Calculated properties

Formula  Symmetry  Functional  Result
Ta2CuGa3  P63/mmc  DFT-r2SCAN  gallium 4p occupation number per atom 2.4; Ga 4p-band center vs. EF (occupied states) -4.72 eV
Ni5GaP  P4/mmm  DFT-r2SCAN  nickel 3d occupation number per atom 8.9; Ni 3d-band center vs. EF (occupied states) -2.12 eV; gallium 4s occupation number per atom 1.3; Ga 4s-band center vs. EF (occupied states) -7.75 eV; gallium 4p occupation number per atom 2.6; Ga 4p-band center vs. EF (occupied states) -4.22 eV
C8H24N4P4  I41/a  r²SCAN+rVV10  carbon 2p occupation number per atom 3.6; DOS-weighted average of E − E_VBM over occupied C 2p states -4.87 eV; hydrogen 1s occupation number per atom 0.6; DOS-weighted average of E − E_VBM over occupied H 1s states -5.02 eV; phosphorus 3p occupation number per atom 1.6; DOS-weighted average of E − E_VBM over occupied P 3p states -5.18 eV
Tm3Cu4Sn4  Immm  DFT-r2SCAN  tin 5p occupation number per atom 3.2; Sn 5p-band center vs. EF (occupied states) -2.94 eV
EuNi9Si2  I41/amd  DFT-r2SCAN  europium 5d occupation number per atom 2.2; Eu 5d-band center vs. EF (occupied states) -3.04 eV; europium 4f occupation number per atom 6.7; Eu 4f-band center vs. EF (occupied states) -0.40 eV; nickel 3d occupation number per atom 8.9; Ni 3d-band center vs. EF (occupied states) -1.97 eV
La2NiPdC  P4/mmm  DFT-r2SCAN  lanthanum 5d occupation number per atom 2.0; La 5d-band center vs. EF (occupied states) -2.40 eV; lanthanum 4f occupation number per atom 0.2; La 4f-band center vs. EF (occupied states) -2.12 eV; nickel 3d occupation number per atom 8.6; Ni 3d-band center vs. EF (occupied states) -2.47 eV
Mg4Ni2Ga3  C2/m  DFT-r2SCAN  nickel 3d occupation number per atom 9.0; Ni 3d-band center vs. EF (occupied states) -2.06 eV; gallium 4s occupation number per atom 1.4; Ga 4s-band center vs. EF (occupied states) -6.73 eV; gallium 4p occupation number per atom 3.0; Ga 4p-band center vs. EF (occupied states) -3.13 eV
La3Y2Ge3  P63/mcm  DFT-r2SCAN  lanthanum 5d occupation number per atom 2.1; La 5d-band center vs. EF (occupied states) -1.70 eV; lanthanum 4f occupation number per atom 0.1; La 4f-band center vs. EF (occupied states) -1.40 eV; yttrium 4d occupation number per atom 1.9; Y 4d-band center vs. EF (occupied states) -1.82 eV
C11H9NO2Se  P-1  r²SCAN+rVV10  carbon 2p occupation number per atom 2.9; DOS-weighted average of E − E_VBM over occupied C 2p states -4.19 eV; hydrogen 1s occupation number per atom 0.7; DOS-weighted average of E − E_VBM over occupied H 1s states -5.25 eV; oxygen 2p occupation number per atom 4.8; DOS-weighted average of E − E_VBM over occupied O 2p states -1.87 eV
Hf2RhZn  P4/mmm  DFT-r2SCAN  hafnium 5d occupation number per atom 3.2; Hf 5d-band center vs. EF (occupied states) -2.59 eV; rhodium 4d occupation number per atom 8.3; Rh 4d-band center vs. EF (occupied states) -3.25 eV; zinc 3d occupation number per atom 9.9; Zn 3d-band center vs. EF (occupied states) -7.66 eV
La4Pd12Sn  Im-3m  DFT-r2SCAN  lanthanum 5d occupation number per atom 2.0; La 5d-band center vs. EF (occupied states) -3.21 eV; lanthanum 4f occupation number per atom 0.2; La 4f-band center vs. EF (occupied states) -2.71 eV; palladium 4d occupation number per atom 9.3; Pd 4d-band center vs. EF (occupied states) -3.17 eV
manganese tetrathiomolybdate  P-6m2  r²SCAN+rVV10  manganese 3d occupation number per atom 5.4; DOS-weighted average of E − E_VBM over occupied Mn 3d states -3.24 eV; molybdenum 4d occupation number per atom 5.1; DOS-weighted average of E − E_VBM over occupied Mo 4d states -3.63 eV; sulfur 3p occupation number per atom 4.4; DOS-weighted average of E − E_VBM over occupied S 3p states -3.79 eV
Sc2RuAu  P4/mmm  DFT-r2SCAN  scandium 3d occupation number per atom 1.8; Sc 3d-band center vs. EF (occupied states) -2.36 eV; ruthenium 4d occupation number per atom 7.6; Ru 4d-band center vs. EF (occupied states) -2.00 eV; gold 5d occupation number per atom 9.5; Au 5d-band center vs. EF (occupied states) -5.63 eV
Mg3Al2  Cmmm  DFT-r2SCAN  aluminum 3p occupation number per atom 2.8; Al 3p-band center vs. EF (occupied states) -3.28 eV
FrNaPbF6  P312  DFT-r2SCAN  lead 6s occupation number per atom 0.8; DOS-weighted average of E − E_VBM over occupied Pb 6s states -5.52 eV; lead 6p occupation number per atom 0.7; DOS-weighted average of E − E_VBM over occupied Pb 6p states -2.21 eV; fluorine 2p occupation number per atom 5.6; DOS-weighted average of E − E_VBM over occupied F 2p states -0.89 eV
CaBi2B4O10  P-1  DFT-r2SCAN  bismuth 6s occupation number per atom 1.8; DOS-weighted average of E − E_VBM over occupied Bi 6s states -7.89 eV; bismuth 6p occupation number per atom 1.3; DOS-weighted average of E − E_VBM over occupied Bi 6p states -3.49 eV; boron 2p occupation number per atom 1.1; DOS-weighted average of E − E_VBM over occupied B 2p states -5.31 eV
Rb2ReH9  P-62m  DFT-r2SCAN  rubidium 4p occupation number per atom 6.0; DOS-weighted average of E − E_VBM over occupied Rb 4p states -8.74 eV; rhenium 5d occupation number per atom 6.1; DOS-weighted average of E − E_VBM over occupied Re 5d states -1.16 eV; hydrogen 1s occupation number per atom 1.2; DOS-weighted average of E − E_VBM over occupied H 1s states -1.16 eV
Ti6NbAl5  Cmmm  DFT-r2SCAN  titanium 3d occupation number per atom 3.0; Ti 3d-band center vs. EF (occupied states) -1.67 eV; niobium 4d occupation number per atom 4.5; Nb 4d-band center vs. EF (occupied states) -1.71 eV; aluminum 3p occupation number per atom 2.4; Al 3p-band center vs. EF (occupied states) -2.94 eV
Au7InGe2  I4/mmm  DFT-r2SCAN  gold 5d occupation number per atom 9.7; Au 5d-band center vs. EF (occupied states) -4.74 eV; indium 5s occupation number per atom 1.3; In 5s-band center vs. EF (occupied states) -6.23 eV; indium 5p occupation number per atom 2.4; In 5p-band center vs. EF (occupied states) -4.17 eV
MnNi5Rh2  Pbam  DFT-r2SCAN  manganese 3d occupation number per atom 5.6; Mn 3d-band center vs. EF (occupied states) -2.55 eV; nickel 3d occupation number per atom 8.7; Ni 3d-band center vs. EF (occupied states) -2.15 eV; rhodium 4d occupation number per atom 8.4; Rh 4d-band center vs. EF (occupied states) -2.83 eV
BaLaTi2O6  P4/mmm  r²SCAN+U  titanium 3d occupation number per atom 2.0; Ti 3d-band center vs. EF (occupied states) -5.31 eV; oxygen 2p occupation number per atom 5.0; O 2p-band center vs. EF (occupied states) -5.45 eV
Mn2Sb3Te  Pm  DFT-r2SCAN  tellurium 5s occupation number per atom 1.8; Te 5s-band center vs. EF (occupied states) -11.79 eV; tellurium 5p occupation number per atom 4.5; Te 5p-band center vs. EF (occupied states) -3.38 eV
FeV5O12  P1  r²SCAN+U  iron 3d occupation number per atom 6.1; DOS-weighted average of E − E_VBM over occupied Fe 3d states -4.36 eV; vanadium 3d occupation number per atom 3.0; DOS-weighted average of E − E_VBM over occupied V 3d states -5.06 eV; oxygen 2p occupation number per atom 4.8; DOS-weighted average of E − E_VBM over occupied O 2p states -5.00 eV
Ti4Ga5Al  P4/m  DFT-r2SCAN  aluminum 3p occupation number per atom 2.3; Al 3p-band center vs. EF (occupied states) -3.39 eV
K2YGaI6  R3  r²SCAN+rVV10  iodine 5p occupation number per atom 5.4; DOS-weighted average of E − E_VBM over occupied I 5p states -1.74 eV
YIrSn3  I4mm  DFT-r2SCAN  tin 5p occupation number per atom 2.7; Sn 5p-band center vs. EF (occupied states) -3.70 eV
Sr2Ni2Ge  R-3m  r²SCAN+rVV10  nickel 3d occupation number per atom 9.0; Ni 3d-band center vs. EF (occupied states) -1.92 eV; germanium 4s occupation number per atom 1.5; Ge 4s-band center vs. EF (occupied states) -9.45 eV; germanium 4p occupation number per atom 3.6; Ge 4p-band center vs. EF (occupied states) -3.52 eV
Ca2Pt2AsP  Pmc21  DFT-r2SCAN  phosphorus 3p occupation number per atom 4.1; P 3p-band center vs. EF (occupied states) -4.27 eV
Nb3AsN  Cmcm  DFT-r2SCAN  niobium 4d occupation number per atom 4.0; Nb 4d-band center vs. EF (occupied states) -3.07 eV; arsenic 4s occupation number per atom 1.4; As 4s-band center vs. EF (occupied states) -12.80 eV; arsenic 4p occupation number per atom 3.5; As 4p-band center vs. EF (occupied states) -4.98 eV
La2ScZn  Imm2  DFT-r2SCAN  zinc 3d occupation number per atom 9.9; Zn 3d-band center vs. EF (occupied states) -7.12 eV
IrPt3Ge4  Pm  DFT-r2SCAN  iridium 5d occupation number per atom 8.1; Ir 5d-band center vs. EF (occupied states) -3.41 eV; platinum 5d occupation number per atom 8.9; Pt 5d-band center vs. EF (occupied states) -4.33 eV; germanium 4s occupation number per atom 1.5; Ge 4s-band center vs. EF (occupied states) -9.57 eV
Mg3ZnO4  Cm  DFT-r2SCAN  zinc 3d occupation number per atom 9.9; DOS-weighted average of E − E_VBM over occupied Zn 3d states -3.97 eV; oxygen 2p occupation number per atom 5.5; DOS-weighted average of E − E_VBM over occupied O 2p states -1.85 eV